Simulation summary

PbCdSn2S4 (C2/m) (-0.75% biaxial strain in the (100) plane) was studied in DFT (LDA) (remark: doubtful: the gap is so narrow that the bands may be inverted), where its hole effective mass (harmonic mean over directions) equals 0.273 mₑ. hafnium zirconium sulfide (Hf2ZrS6) (P-3m1, No. 164) was studied in PBE+D3(BJ), where its hole effective mass (harmonic mean over directions) equals 0.655 mₑ. Al2TaNbS8 (C2) was studied in revPBE (remark: doubtful), where its hole effective mass (harmonic mean over directions) equals 1.112 mₑ. Within DFT-PBEsol, La2I3Br3 (P-6, No. 174) (-3% biaxial strain in the (11-20) plane) is found to have a hole effective mass (harmonic mean over directions) of 0.639 mₑ, an E_strained − E_unstrained of 10.12 meV per atom and a mean in-plane stress σ∥ (positive = tensile) of -1.542 GPa.